Simulation summary

When a Si atom (bonded to 4 O at 1.59 to 1.63 Å; 2.4 Å into the amorphous SiO2 from the Si/SiO2 interface at the channel's upper face) in a stack of HfO2/SiO2 (IL)/Si(110) is calculated with r2SCAN ΔSCF on HSE06 geometries (remark: atoms' shifts narrowly missed their lab check; one small model of the interface; the frozen core made Si's shifts 12% too large in test molecules; includes this model's interface dipole), the silicon 2p binding energy minus its average over the interior of the Si layer is 3.75 eV. We ran LAK on r2SCAN geometries on an In atom (bonded to 6 O at 2.09 to 2.46 Å) in amorphous phase of In-Ga-Zn-O with 2:1:2 cation stoichiometry (non-defective cell, melt-quench realization 2) (remark: such values missed their lab check, which had only other elements; a learned potential made the glass) and found that its ¹¹⁵In quadrupolar coupling constant C_Q is 257 MHz. We ran PBEsol on HSE06 geometries on Ag on Ga's site in InGaZnO4 in P2/m (Ga and Zn ordered in rows, charge +1, spin 1/2, about Cs symmetry, nucleus: Zn with 4 O at 1.95 to 1.99 Å, 1.99 Å from the atom with the most spin, mean of 2 alike) (remark: the isotropic part lacks core polarization) and found that its a_iso(⁶⁷Zn) is -10.3 MHz and its ⁶⁷Zn dipolar hyperfine coupling T (A∥ = a_iso + 2T) is 2.65 MHz. When beryllium replacing indium at the intrinsic stacking fault on the (111) plane in InP in F-43m, No. 216 (defect charge of -1) is calculated with r2SCAN (VASP) (remark: not checked against measurements; uncertain by about 0.005 eV from the potential step across the fault), the dopant segregation energy at the site closest to the fault plane, taken from the side of the polar fault with the lower dopant energy, negative values meaning segregation is favored is 0.059 eV and the minimum segregation energy over sites near the planar fault, for the side of the polar fault on which the defect has the lower energy, negative if bound to the fault is 0.035 eV. We ran HSE06 on r2SCAN geometries on the I3 (T2) stacking fault on (0001) in GaN in P63mc (repeated every 52 Å) and found that its computed bandgap of the fault-free crystal is 3.214 eV. We ran ωB97M-V/SMD//B3LYP-D4 on H3PO4-mediated Si–N bond cleavage in the Si(NHSiH3)(NH2)2-NH2 cluster model of SiN_x in water (plus 3 explicit H2O, etchant conc. 1 M, proceeding associatively) (remark: this method missed its lab check; ωB97M-V's Si-N barriers are far below those from measured etch rates) and found that its ΔG‡ at 25 °C (maximum rise in G from the reactants or any prior minimum) is 37.9 kJ mol⁻¹ and its log10 of the Eyring rate constant per bond (s⁻¹) at 25 °C and 1 M etchant is 6.2. We ran r2SCAN+rVV10 on the band of the bend of SiH bonded to three Si (8 modes per cell) on Si(100)-(2×1), with one OH and one H on each dimer, and every OH on the same side of the row (1.2 nm² cell) and found that its lowest harmonic normal-mode frequency within the band is 598 1/cm and its highest harmonic frequency in the band is 627 1/cm. When the attack of HF2⁻ in water that cleaves the Ga–N bond of [Ga(OH)3–NH2]⁻ (an anionic cluster modeling GaN in an alkaline environment) (3 additional explicit water molecules, 1 M etchant, pathway in which the metal first binds the incoming group) is calculated with ωB97M-V/C-PCM//B3LYP-D4 (remark: this method missed its lab check; the change with temperature is unreliable; continuum solvation is poor at so high a charge; the metal has fewer neighbors than in many solids, so may react far more easily than its film; the metal may hold too few waters; ωB97M-V's barriers on metals are below measured ones), the log10 of the Eyring rate constant per bond (s⁻¹) at 80 °C and 1 M etchant is 11.3. We ran B2GP-PLYP-D3(BJ)//ωB97X-D3(BJ) on gaseous MoCpMe2⁻ (triplet, anion of: (cyclopentadienyl)dimethylmolybdenum) (remark: the singlet is spin-contaminated, so the true gap may differ much; a ground state's spin is unsure) and found that its singlet–triplet electronic energy gap (ES − ET) is 0.18 eV. We ran PBE0-D3(BJ)//ωB97X-D3(BJ) on the gas-phase dissociative electron attachment e⁻ + ZnH(OEt) → ZnH⁻ + OEt (remark: not checked against measurements; a structure keeps a stray imaginary mode) and found that its thermochemical onset at 0 K is 2.71 eV. We ran r2SCAN+rVV10 on Pca2₁ Hf0.5Zr0.5O2 (biaxially strained (0%) (001) film, single Hf16Zr16O64 SQS, coherent polarization reversal by exchange of the polar and nonpolar spacer layers) and found that its volume per cation at the transition state is 33.58 Å³ and its computed Eg (at the transition state) is 4.93 eV. We ran PBEsol on rescaled r2SCAN geometries on a free-standing 3.08 nm thick (10-10) film of MoP in P-6m2 (22 atomic layers, unlike faces with the top one P-terminated, 300 K, current along [1-210]) (remark: not checked against measurements) and found that its ballistic conductance divided by width (Gb/W) is 21.7 G₀/nm, its ballistic conductance per unit cross-sectional area is 0.550 ×10¹⁵ S/m², its ballistic conductance per unit area relative to bulk is 0.875 and its (σ/τ)/(σ/τ)_bulk at equal constant τ is 0.714. When the gas-phase dissociative ionization e⁻ + SiEtCl3 → SiCl3 + C2H5⁺ + 2 e⁻ is calculated with r2SCAN-D4//ωB97X-D3(BJ) (remark: not checked against measurements), the thermochemical onset at 0 K is 11.78 eV. When the gas-phase reaction AlFCl2 → AlCl2 + F is calculated with ωB97M-V//PBE0-D3(BJ) (remark: not checked against measurements), the BDE_298 is 641.7 kJ mol⁻¹, the Gibbs free energy of reaction at 298 K and 1 bar is 601 kJ mol⁻¹, the Gibbs free energy of reaction at 500 K and 1 bar is 573 kJ mol⁻¹ and the Gibbs free energy of reaction at 700 K and 1 bar is 545 kJ mol⁻¹. We ran PBEsol on r2SCAN+rVV10 geometries on an anatase cell of 8 TiO2 units with 2 Al and 2 Sb occupying Ti positions (lowest-energy config. found, stress = 0, SG C2/m, ideal anatase axes, a ≤ b) (remark: not checked against measurements) and found that its average BEC of Ti along a is 6.26 e, its average Ti Born charge Z* parallel to b is 6.32 e, its site-averaged BEC of Ti along c is 4.60 e, its average BEC of Al along a is 3.27 e, its average Al Born charge Z* parallel to b is 3.41 e and its site-averaged BEC of Al along c is 3.56 e. When an O atom (bonded to 2 In and 2 Zn at 1.97 to 2.32 Å) in amorphous In-Ga-Zn oxide (In:Ga:Zn = 2:1:1) (defect-free, quenched sample 3) is calculated with LAK on r2SCAN geometries (remark: such values missed their lab check; a learned potential made the glass), the C_Q(¹⁷O) is 1.17 MHz. We ran DD-PBE0 on HSE06 geometries on C on O's site in wurtzite ZnO in P63mc (charge +1, spin 3/2, about C3v symmetry, nucleus: Zn with 3 O at 1.93 Å and 1 C at 2.17 Å, 2.17 Å from the atom with the most spin) (remark: this charge is never the stable one) and found that its ⁶⁷Zn quadrupolar coupling constant CQ is 36.0 MHz and its spin density integrated over the atom's Voronoi cell is 0.104 electrons. When wurtzite ZnO with Be on 25% of the cation sites (stress-free, one quasi-random Zn36Be12O48 cell, uniform polarization reversal through the layered hexagonal structure) is calculated with DFT-PBEsol (remark: the same calculation in r2SCAN+rVV10 missed its lab check; real films switch at far lower fields), the intrinsic Ec from the steepest slope of the path (forward) is 23.9 MV/cm and the backward-switching intrinsic Ec, from the steepest gradient of the energy–polarization path is 25.2 MV/cm. We ran r2SCAN on r2SCAN+rVV10 geometries on the reaction Si-O + NH3 → Si-NH2 + H-O of one molecule with one Si-O bond in Si32P4O74 model of phosphosilicate glass with one phosphorus atom per eight silicon atoms (minimum from a search over such bonds) (remark: the same calculation in r2SCAN+rVV10 missed its lab check on reaction energies; the glass is a bond-switching model) and found that its ΔrE relative to the infinitely separated molecule and glass, negative if exoergic is -0.06 eV. When a gain peak (mostly the symmetric C-H stretch of CH3 bonded to N) in the infrared difference spectrum (after less before, reacting groups only, field normal to the surface, 20 cm-1 line width) of the step Ge-H* + Hf(NMe2)4 → Ge-Hf(NMe2)3* + HNMe2 on Ge(100)-(2×1):H with one H bonded to each Ge of every dimer (simulation cell of 1.3 nm²) is calculated with r2SCAN+rVV10 (remark: not checked against measurements; this method's intensities are noisy on Si and Ge, and weak ones by twofold or more; the product may have lower forms), the gain in integrated IR intensity per cell, taken as that of one line of matching height is 64 km/mol. When rhenium on the hafnium site in monoclinic HfO2 is calculated with DFT-HSE06, the nearest-neighbor Re-O distance (charge state 0) is 1.95 angstrom, the off-center distance of the Re dopant, charge state 0 is 0.23 angstrom, the nearest-neighbor Re-O distance (charge state -1) is 2.00 angstrom, the off-center distance of the Re dopant, charge state -1 is 0.22 angstrom, the nearest-neighbor Re-O distance (charge state -3) is 2.07 angstrom and the off-center distance of the Re dopant, charge state -3 is 0.68 angstrom. When MeCpH adsorbed on Ru(0001) (MeCpH: 1-methylcyclopentadiene) is calculated with detailed balance with unit sticking on rev-vdW-DF2 (remark: this method missed its lab check on binding energies), the log10 k_des(200 °C) in s⁻¹ is -6.9, the log10 k_des(300 °C) in s⁻¹ is -2.5 and the log10 k_des(400 °C) in s⁻¹ is 0.6. When oxygen interstitial close to the amorphous HfO2/amorphous InGaZn4O7 interface (at a depth of 1.9 Å in amorphous HfO2 from interface 1, bonded to 2 Hf + 1 O for q = +2 and to 4 Hf for q = -2) is calculated with DFT-HSE06 (remark: one site in one model; the glass itself may hold the carrier; not converged with the cell's size; this method missed its lab check), the thermodynamic transition level ε(+2/+1) relative to the valence band maximum of amorphous InGaZn4O7 is 0.85 eV, the EC − Et (+2/+1, a-InGaZn4O7) is 1.63 eV, the thermodynamic transition level ε(+2/+1) relative to the valence band maximum of amorphous HfO2 is 0.61 eV and the EC − Et (+2/+1, a-HfO2) is 4.95 eV. We ran optB88-vdW//rev-vdW-DF2 on the surface reaction CH2(a) → CH(a) + H(a) on the Si termination of hexagonal MoSi2(10-11) (remark: not checked against measurements) and found that its reaction energy E_rxn, non-interacting separate adsorbates is 0.18 eV.